With PET-OMAD-S (machine-learned potential), we obtain for Ga2AlN3 (Cm) (ε_biax = -4.5% in the (100) plane) an elastic strain energy of 50.70 meV per atom and a mean in-plane stress σ_∥ (positive = tensile) of -16.97 GPa. With MACE-MPA-0 (machine-learned potential), we obtain for BaSnO2Te (P4/mmm) an elastic constant C44 of 6.46 GPa, a Poisson's ratio ν_H in the Hill approximation of 0.332, a polycrystalline P-wave velocity of 3.946 km/s, an aggregate shear-wave velocity V_S of 1.979 km/s and a Debye temperature Θ_D from the average sound velocity of 230.0 K. With PBE+D3(BJ), we obtain for AlPN2 (P-6m2) (on the lattice of AlBN2) a mean density of states in a window of roughly ±0.2 eV centred on E_F of 0.312 states/eV per atom and a Fermi-surface average of v_F of 7.063 10⁵ m/s. Calculations on Cd3HgS2Se2 (Pmm2) (+1.5% (100) biaxial strain, out-of-plane dimension fixed) with GGA-PBEsol yield a nearest-neighbor distance averaged over all atoms of 2.592 angstrom, a distance from mercury to the closest atom in its first coordination shell of 2.589 angstrom and a distance from Hg to its farthest first-shell neighbor of 2.673 angstrom. With rev-vdW-DF2, we obtain for Zr2WAlN4 (Cm) a ΔE_f of -1.16 eV/atom. With r²SCAN, we obtain for BaPbTi2O6 (R3m) a ΔE_f of -2.97 eV/atom. Calculations on PdNi3Si4 (Pm) (ε_biax = +1.5% in the (001) plane) with GGA-PBEsol yield a mean density of states in a window of roughly ±0.2 eV centred on E_F of 0.257 states/eV per atom, an elastic strain energy of 4.968 meV per atom and a mean in-plane stress σ_∥ (positive = tensile) of 4.248 GPa. With LDA, we obtain for PtCoAl4 (P4/mmm) a mean density of states in a window of roughly ±0.2 eV centred on E_F of 0.470 states/eV per atom. Calculations on fergusonite yttrium niobate (C2/c) with GGA-PBEsol yield a static k value of 20.6. With r2SCAN+D3(BJ), we obtain for NbW3S8 (Pmm2) a mean density of states in a window of roughly ±0.4 eV centred on E_F of 0.212 states/eV per atom. With r²SCAN, we obtain for InGaP2 (P3m1) a lowest optical-branch frequency at the BZ center (negative for an imaginary mode) of 48.02 1/cm. With MACE-MPA-0 (machine-learned potential), we obtain for HfNbO4 (Pc) (remark: without LO-TO splitting) a highest-frequency Γ mode without LO–TO splitting of 632 1/cm. With r²SCAN, we obtain for a 2D sheet of PtZrTiS6 (fixed HfZrTiS6 cell) an ionization energy of 6.68 eV. Calculations on RbInTi2O6 (I-42m) (at a pressure of 4 GPa) with GGA-PBE yield a direction-averaged hole mass m_h (harmonic mean) of 1.297 m0. With GGA-PBE, we obtain for Ca2PbBr6 (P-3m1) a direction-averaged hole mass m_h (harmonic mean) of 0.938 m0, a modulus of rigidity (Hill average) of 7.88 GPa, a polycrystalline Young's modulus (Hill) of 21.80 GPa, an elastic constant C11 of 41.76 GPa and an elastic constant C12 of 22.17 GPa. Calculations on copper(II) selenide (CuSe) (P4/nmm) (+1.6% uniaxial strain parallel to [110]) with PBE+D3(BJ) yield a mean lateral strain ε_lat of -0.507 %.